Formula & Symmetry & Theory & Electron effective mass at 22° from [101] [m_0] & Electron effective mass along the b axis [m_0] & Electron effective mass at 19° from [10−1] [m_0] \\
\hline
Rh5CsSe8 & C2/m, monoclinic & r2SCAN & 0.53 & 0.92 & 45 \\